Calculated properties

| compound | case | theory | remark | result |
|---|---|---|---|---|
| gas-phase ligand exchange CoCp(CO)2 + AlH3 → CoH(CO)2 + AlH2Cp | - | collision-limit rate theory on PW6B95-D3(BJ)//ωB97X-D3(BJ) | not checked against measurements; no saddle was found, and the real rate may be far lower; one step's saddle wasn't found in DFT; needs a change of spin, so may be far slower | decadic logarithm of an upper limit on the high-pressure rate constant k<sub>∞</sub> (cm³ molecule⁻¹ s⁻¹) on the triplet potential energy surface at 100 °C -22.1; decadic logarithm of an upper limit on the high-pressure rate constant k<sub>∞</sub> (cm³ molecule⁻¹ s⁻¹) on the triplet potential energy surface at 200 °C -18.6; decadic logarithm of an upper limit on the high-pressure rate constant k<sub>∞</sub> (cm³ molecule⁻¹ s⁻¹) on the triplet potential energy surface at 300 °C -16.4; decadic logarithm of an upper limit on the high-pressure rate constant k<sub>∞</sub> (cm³ molecule⁻¹ s⁻¹) on the triplet potential energy surface at 400 °C -14.7 |
| insertion reaction HfI<sub>4</sub> + SiCl<sub>2</sub> → Hf(SiCl<sub>2</sub>I)I<sub>3</sub> in the gas phase | - | collision-limit rate theory on CCSD(T)//ωB97X-D3(BJ) | the same calculation in ωB97M-V missed its lab check on rates; no saddle was found, and the real rate may be far lower; may be far slower at low pressure; the bond is only partly broken in the product | upper bound on log10(k<sub>∞</sub>/cm³ molecule⁻¹ s⁻¹) at 100 °C -9.6; upper bound on log10(k<sub>∞</sub>/cm³ molecule⁻¹ s⁻¹) at 200 °C -9.6; upper bound on log10(k<sub>∞</sub>/cm³ molecule⁻¹ s⁻¹) at 300 °C -9.7; upper bound on log10(k<sub>∞</sub>/cm³ molecule⁻¹ s⁻¹) at 400 °C -10.0 |
| gas-phase formation of Ta(CH<sub>3</sub>)<sub>4</sub>Cl and Al(CH<sub>3</sub>)<sub>2</sub>Cl from Ta(CH<sub>3</sub>)<sub>3</sub>Cl<sub>2</sub> and Al(CH<sub>3</sub>)<sub>3</sub> via ligand exchange | - | collision-limit rate theory on r2SCAN-D4//ωB97X-D3(BJ) | not checked against measurements; no saddle was found, and the real rate may be far lower | upper bound on log10(k<sub>∞</sub>/cm³ molecule⁻¹ s⁻¹) at 100 °C -12.1; upper bound on log10(k<sub>∞</sub>/cm³ molecule⁻¹ s⁻¹) at 200 °C -11.2; upper bound on log10(k<sub>∞</sub>/cm³ molecule⁻¹ s⁻¹) at 300 °C -10.7; upper bound on log10(k<sub>∞</sub>/cm³ molecule⁻¹ s⁻¹) at 400 °C -10.3 |
| gas-phase formation of WH(O)F<sub>3</sub> and Al(CH<sub>3</sub>)<sub>2</sub>F from WOF<sub>4</sub> and AlH(CH<sub>3</sub>)<sub>2</sub> via ligand exchange | - | collision theory for hard spheres 5 Å across | not checked against measurements; no saddle was found, and the real rate may be far lower | upper bound on log10(k<sub>∞</sub>/cm³ molecule⁻¹ s⁻¹) at 100 °C -9.5; upper bound on log10(k<sub>∞</sub>/cm³ molecule⁻¹ s⁻¹) at 200 °C -9.4; upper bound on log10(k<sub>∞</sub>/cm³ molecule⁻¹ s⁻¹) at 300 °C -9.4; upper bound on log10(k<sub>∞</sub>/cm³ molecule⁻¹ s⁻¹) at 400 °C -9.4 |
| gas-phase ligand exchange Al(CH3)2Cl + Al(CH3)2Cl → Al(CH3)Cl2 + Al(CH3)3 | - | collision-limit rate theory on ωB97M-V//ωB97X-D3(BJ) | not checked against measurements; no saddle was found, and the real rate may be far lower | upper bound on log10(k<sub>∞</sub>/cm³ molecule⁻¹ s⁻¹) at 100 °C -12.4; upper bound on log10(k<sub>∞</sub>/cm³ molecule⁻¹ s⁻¹) at 200 °C -11.9; upper bound on log10(k<sub>∞</sub>/cm³ molecule⁻¹ s⁻¹) at 300 °C -11.5; upper bound on log10(k<sub>∞</sub>/cm³ molecule⁻¹ s⁻¹) at 400 °C -11.2 |
| reaction Al(CH<sub>3</sub>)<sub>2</sub>Cl(g) + SiH<sub>3</sub>N(CH<sub>3</sub>)<sub>2</sub>(g) → Al(N(CH<sub>3</sub>)<sub>2</sub>)(CH<sub>3</sub>)<sub>2</sub>(g) + SiH<sub>3</sub>Cl(g) (ligand exchange) | - | collision-limit rate theory on r2SCAN-D4//ωB97X-D3(BJ) | not checked against measurements; no saddle was found, and the real rate may be far lower | upper bound on log10(k<sub>∞</sub>/cm³ molecule⁻¹ s⁻¹) at 100 °C -15.3; upper bound on log10(k<sub>∞</sub>/cm³ molecule⁻¹ s⁻¹) at 200 °C -14.3; upper bound on log10(k<sub>∞</sub>/cm³ molecule⁻¹ s⁻¹) at 300 °C -13.6; upper bound on log10(k<sub>∞</sub>/cm³ molecule⁻¹ s⁻¹) at 400 °C -13.2 |
| gas-phase formation of NbHCl<sub>4</sub> and BH<sub>2</sub>Cl from NbCl<sub>5</sub> and BH<sub>3</sub> via ligand exchange | - | collision-limit rate theory on ωB97M-V//ωB97X-D3(BJ) | not checked against measurements; no saddle was found, and the real rate may be far lower | upper bound on log10(k<sub>∞</sub>/cm³ molecule⁻¹ s⁻¹) at 100 °C -9.2; upper bound on log10(k<sub>∞</sub>/cm³ molecule⁻¹ s⁻¹) at 200 °C -9.2; upper bound on log10(k<sub>∞</sub>/cm³ molecule⁻¹ s⁻¹) at 300 °C -9.1; upper bound on log10(k<sub>∞</sub>/cm³ molecule⁻¹ s⁻¹) at 400 °C -9.1 |
| gas-phase ligand exchange Ti(N(CH3)2)4 + AlH(CH3)2 → TiH(N(CH3)2)3 + Al(N(CH3)2)(CH3)2 | - | collision-limit rate theory on PW6B95-D3(BJ)//ωB97X-D3(BJ) | not checked against measurements; no saddle was found, and the real rate may be far lower | upper bound on log10(k<sub>∞</sub>/cm³ molecule⁻¹ s⁻¹) at 100 °C -10.0; upper bound on log10(k<sub>∞</sub>/cm³ molecule⁻¹ s⁻¹) at 200 °C -9.9; upper bound on log10(k<sub>∞</sub>/cm³ molecule⁻¹ s⁻¹) at 300 °C -9.8; upper bound on log10(k<sub>∞</sub>/cm³ molecule⁻¹ s⁻¹) at 400 °C -9.7 |
| gas-phase protolysis CuCl + CH3CH(CH3)OH → Cu(CH3CH(CH3)O) + HCl | - | collision-limit rate theory on PBE0-D3(BJ)//ωB97X-D3(BJ) | the same calculation in ωB97M-V missed its lab check on rates; no saddle was found, and the real rate may be far lower; the pair may be trapped as a complex | upper bound on log10(k<sub>∞</sub>/cm³ molecule⁻¹ s⁻¹) at 100 °C -27.0; upper bound on log10(k<sub>∞</sub>/cm³ molecule⁻¹ s⁻¹) at 200 °C -23.5; upper bound on log10(k<sub>∞</sub>/cm³ molecule⁻¹ s⁻¹) at 300 °C -21.1; upper bound on log10(k<sub>∞</sub>/cm³ molecule⁻¹ s⁻¹) at 400 °C -19.5 |
| the gas-phase protolysis IrCl3 + CH3OH → Ir(CH3O)Cl2 + HCl | - | collision-limit rate theory on r2SCAN-D4//ωB97X-D3(BJ) | the same calculation in ωB97M-V missed its lab check on rates; no saddle was found, and the real rate may be far lower; a ground state's spin is unsure; needs a change of spin, so may be far slower; the pair may be trapped as a complex; a second search found a slower path, over a saddle; strong spin-orbit coupling is left out | decadic logarithm of an upper limit on the high-pressure rate constant k<sub>∞</sub> (cm³ molecule⁻¹ s⁻¹) on the singlet potential energy surface at 100 °C -14.2; decadic logarithm of an upper limit on the high-pressure rate constant k<sub>∞</sub> (cm³ molecule⁻¹ s⁻¹) on the singlet potential energy surface at 200 °C -13.5; decadic logarithm of an upper limit on the high-pressure rate constant k<sub>∞</sub> (cm³ molecule⁻¹ s⁻¹) on the singlet potential energy surface at 300 °C -13.0; decadic logarithm of an upper limit on the high-pressure rate constant k<sub>∞</sub> (cm³ molecule⁻¹ s⁻¹) on the singlet potential energy surface at 400 °C -12.7 |
| gas-phase formation of In(C<sub>2</sub>H<sub>5</sub>)Cl<sub>2</sub> and Zn(C<sub>2</sub>H<sub>5</sub>)Cl from InCl<sub>3</sub> and Zn(C<sub>2</sub>H<sub>5</sub>)<sub>2</sub> via ligand exchange | - | collision theory for hard spheres 5 Å across | not checked against measurements; no saddle was found, and the real rate may be far lower | upper bound on log10(k<sub>∞</sub>/cm³ molecule⁻¹ s⁻¹) at 100 °C -9.6; upper bound on log10(k<sub>∞</sub>/cm³ molecule⁻¹ s⁻¹) at 200 °C -9.6; upper bound on log10(k<sub>∞</sub>/cm³ molecule⁻¹ s⁻¹) at 300 °C -9.5; upper bound on log10(k<sub>∞</sub>/cm³ molecule⁻¹ s⁻¹) at 400 °C -9.5 |
| the gas-phase ligand exchange RhCl(CO)2 + SiH3N(CH3)2 → Rh(N(CH3)2)(CO)2 + SiH3Cl | - | collision-limit rate theory on PBE0-D3(BJ)//ωB97X-D3(BJ) | not checked against measurements; no saddle was found, and the real rate may be far lower; the pair may be trapped as a complex | upper bound on log10(k<sub>∞</sub>/cm³ molecule⁻¹ s⁻¹) at 100 °C -13.6; upper bound on log10(k<sub>∞</sub>/cm³ molecule⁻¹ s⁻¹) at 200 °C -13.0; upper bound on log10(k<sub>∞</sub>/cm³ molecule⁻¹ s⁻¹) at 300 °C -12.6; upper bound on log10(k<sub>∞</sub>/cm³ molecule⁻¹ s⁻¹) at 400 °C -12.3 |
| the gas-phase oxidative addition MoCp(CO)(NO) + HI → MoHCpI(CO)(NO) | - | collision theory for hard spheres 5 Å across | not checked against measurements; no saddle was found, and the real rate may be far lower; may be far slower at low pressure | upper bound on log10(k<sub>∞</sub>/cm³ molecule⁻¹ s⁻¹) at 100 °C -9.6; upper bound on log10(k<sub>∞</sub>/cm³ molecule⁻¹ s⁻¹) at 200 °C -9.6; upper bound on log10(k<sub>∞</sub>/cm³ molecule⁻¹ s⁻¹) at 300 °C -9.5; upper bound on log10(k<sub>∞</sub>/cm³ molecule⁻¹ s⁻¹) at 400 °C -9.5 |
| AlCl3 + SiH3N(CH3)2 → Al(N(CH3)2)Cl2 + SiH3Cl (ligand exchange, gas phase) | - | collision-limit rate theory on PBE0-D3(BJ)//ωB97X-D3(BJ) | not checked against measurements; no saddle was found, and the real rate may be far lower; the pair may be trapped as a complex | upper bound on log10(k<sub>∞</sub>/cm³ molecule⁻¹ s⁻¹) at 100 °C -11.5; upper bound on log10(k<sub>∞</sub>/cm³ molecule⁻¹ s⁻¹) at 200 °C -11.1; upper bound on log10(k<sub>∞</sub>/cm³ molecule⁻¹ s⁻¹) at 300 °C -10.9; upper bound on log10(k<sub>∞</sub>/cm³ molecule⁻¹ s⁻¹) at 400 °C -10.8 |
| TiI4 + AlH(CH3)2 → TiHI3 + Al(CH3)2I (gas-phase ligand exchange) | - | collision-limit rate theory on r2SCAN-D4//ωB97X-D3(BJ) | not checked against measurements; no saddle was found, and the real rate may be far lower | upper bound on log10(k<sub>∞</sub>/cm³ molecule⁻¹ s⁻¹) at 100 °C -10.9; upper bound on log10(k<sub>∞</sub>/cm³ molecule⁻¹ s⁻¹) at 200 °C -10.3; upper bound on log10(k<sub>∞</sub>/cm³ molecule⁻¹ s⁻¹) at 300 °C -9.9; upper bound on log10(k<sub>∞</sub>/cm³ molecule⁻¹ s⁻¹) at 400 °C -9.7 |
| gas-phase ligand exchange Al(CH3CH(CH3)O)(CH3)2 + SiH2Cl2 → Al(CH3)2Cl + SiH2ClOCH(CH3)2 | - | collision theory for hard spheres 5 Å across | not checked against measurements; no saddle was found, and the real rate may be far lower; a second search found a slower path, over a saddle | upper bound on log10(k<sub>∞</sub>/cm³ molecule⁻¹ s⁻¹) at 100 °C -9.5; upper bound on log10(k<sub>∞</sub>/cm³ molecule⁻¹ s⁻¹) at 200 °C -9.5; upper bound on log10(k<sub>∞</sub>/cm³ molecule⁻¹ s⁻¹) at 300 °C -9.4; upper bound on log10(k<sub>∞</sub>/cm³ molecule⁻¹ s⁻¹) at 400 °C -9.4 |
| gas-phase SiH<sub>4</sub> activation by Mo(C<sub>6</sub>H<sub>6</sub>)(CO)<sub>2</sub> through oxidative addition to yield MoH(C<sub>6</sub>H<sub>6</sub>)(SiH<sub>3</sub>)(CO)<sub>2</sub> | - | collision theory for hard spheres 5 Å across | not checked against measurements; no saddle was found, and the real rate may be far lower; one step's saddle wasn't found in DFT; may be far slower at low pressure | upper bound on log10(k<sub>∞</sub>/cm³ molecule⁻¹ s⁻¹) at 100 °C -9.4; upper bound on log10(k<sub>∞</sub>/cm³ molecule⁻¹ s⁻¹) at 200 °C -9.3; upper bound on log10(k<sub>∞</sub>/cm³ molecule⁻¹ s⁻¹) at 300 °C -9.3; upper bound on log10(k<sub>∞</sub>/cm³ molecule⁻¹ s⁻¹) at 400 °C -9.3 |
| the gas-phase ligand exchange ScCl3 + AlI3 → ScCl2I + AlClI2 | - | collision-limit rate theory on PBE0-D3(BJ)//ωB97X-D3(BJ) | not checked against measurements; no saddle was found, and the real rate may be far lower; one step's saddle wasn't found in DFT; the pair may be trapped as a complex | upper bound on log10(k<sub>∞</sub>/cm³ molecule⁻¹ s⁻¹) at 100 °C -9.8; upper bound on log10(k<sub>∞</sub>/cm³ molecule⁻¹ s⁻¹) at 200 °C -9.7; upper bound on log10(k<sub>∞</sub>/cm³ molecule⁻¹ s⁻¹) at 300 °C -9.7; upper bound on log10(k<sub>∞</sub>/cm³ molecule⁻¹ s⁻¹) at 400 °C -9.6 |
| the gas-phase ligand exchange ScCl3 + Si2H6 → ScHCl2 + SiH3SiH2Cl | - | collision-limit rate theory on r2SCAN-D4//ωB97X-D3(BJ) | not checked against measurements; no saddle was found, and the real rate may be far lower | upper bound on log10(k<sub>∞</sub>/cm³ molecule⁻¹ s⁻¹) at 100 °C -28.2; upper bound on log10(k<sub>∞</sub>/cm³ molecule⁻¹ s⁻¹) at 200 °C -23.8; upper bound on log10(k<sub>∞</sub>/cm³ molecule⁻¹ s⁻¹) at 300 °C -21.0; upper bound on log10(k<sub>∞</sub>/cm³ molecule⁻¹ s⁻¹) at 400 °C -19.0 |
| gas-phase formation of NiH(CH<sub>2</sub>CHCH<sub>2</sub>) and BH<sub>2</sub>CH<sub>2</sub>CHCH<sub>2</sub> from Ni(CH<sub>2</sub>CHCH<sub>2</sub>)<sub>2</sub> and BH<sub>3</sub> via ligand exchange | - | collision-limit rate theory on CCSD(T)//ωB97X-D3(BJ) | not checked against measurements; no saddle was found, and the real rate may be far lower; a large T1 diagnostic | upper bound on log10(k<sub>∞</sub>/cm³ molecule⁻¹ s⁻¹) at 100 °C -26.6; upper bound on log10(k<sub>∞</sub>/cm³ molecule⁻¹ s⁻¹) at 200 °C -22.3; upper bound on log10(k<sub>∞</sub>/cm³ molecule⁻¹ s⁻¹) at 300 °C -19.6; upper bound on log10(k<sub>∞</sub>/cm³ molecule⁻¹ s⁻¹) at 400 °C -17.6 |
| the gas-phase abstraction Zn(C2H5)2 + Cl → Zn(C2H4)(C2H5) + HCl | - | collision theory for hard spheres 5 Å across | not checked against measurements; no saddle was found, and the real rate may be far lower; the pair may be trapped as a complex | upper bound on log10(k<sub>∞</sub>/cm³ molecule⁻¹ s⁻¹) at 100 °C -9.4; upper bound on log10(k<sub>∞</sub>/cm³ molecule⁻¹ s⁻¹) at 200 °C -9.3; upper bound on log10(k<sub>∞</sub>/cm³ molecule⁻¹ s⁻¹) at 300 °C -9.3; upper bound on log10(k<sub>∞</sub>/cm³ molecule⁻¹ s⁻¹) at 400 °C -9.2 |
| gas-phase reaction Al(CH3CH(CH3)O)(CH3)2 + Si(O)(OSiH3)2 → Al(OSi(CH3)(OSiH3)2)(CH3CH(CH3)O)(CH3) | second reactant: a molecular model of a silanone, which is an Si=O; surface modeled: silica | collision theory for hard spheres 5 Å across | not checked against measurements; no saddle was found, and the real rate may be far lower | upper bound on log10(k<sub>∞</sub>/cm³ molecule⁻¹ s⁻¹) at 100 °C -9.6; upper bound on log10(k<sub>∞</sub>/cm³ molecule⁻¹ s⁻¹) at 200 °C -9.5; upper bound on log10(k<sub>∞</sub>/cm³ molecule⁻¹ s⁻¹) at 300 °C -9.5; upper bound on log10(k<sub>∞</sub>/cm³ molecule⁻¹ s⁻¹) at 400 °C -9.4 |
| gas-phase ligand exchange AlH(CH3)2 + AlH(CH3)2 → AlH2(CH3) + Al(CH3)3 | - | collision-limit rate theory on ωB97M-V//ωB97X-D3(BJ) | not checked against measurements; no saddle was found, and the real rate may be far lower; the pair may be trapped as a complex | upper bound on log10(k<sub>∞</sub>/cm³ molecule⁻¹ s⁻¹) at 100 °C -10.2; upper bound on log10(k<sub>∞</sub>/cm³ molecule⁻¹ s⁻¹) at 200 °C -10.1; upper bound on log10(k<sub>∞</sub>/cm³ molecule⁻¹ s⁻¹) at 300 °C -10.1; upper bound on log10(k<sub>∞</sub>/cm³ molecule⁻¹ s⁻¹) at 400 °C -10.0 |
| the gas-phase ligand exchange BBr3 + AlH(CH3)2 → BHBr2 + Al(CH3)2Br | - | collision theory for hard spheres 5 Å across | not checked against measurements; no saddle was found, and the real rate may be far lower | upper bound on log10(k<sub>∞</sub>/cm³ molecule⁻¹ s⁻¹) at 100 °C -9.5; upper bound on log10(k<sub>∞</sub>/cm³ molecule⁻¹ s⁻¹) at 200 °C -9.4; upper bound on log10(k<sub>∞</sub>/cm³ molecule⁻¹ s⁻¹) at 300 °C -9.4; upper bound on log10(k<sub>∞</sub>/cm³ molecule⁻¹ s⁻¹) at 400 °C -9.4 |